Simulation summary

| crystal | space group | method | cell volume per atom [Å^3/atom] |
|---|---|---|---|
| Mg$_2$NiAg$_3$ | R$\bar{3}$m, No. 166 | r²SCAN | 17.6 |
| MgCoSb | F-43m | HISS | 17.5 |
| Al$_2$Tl$_2$SSe$_3$ | P3m1, No. 156 | r²SCAN | 23.1 |
| Al$_3$NP$_2$ | Imm2, No. 44 | GGA-PBEsol | 16.4 |